Calculated properties

Crystal, Space group, Method, Volume [A^3/atom]
CoRh₃Ir₂P₃, #129, r²SCAN, 14
CeTh3, Pm-3m, GGA-PBE, 31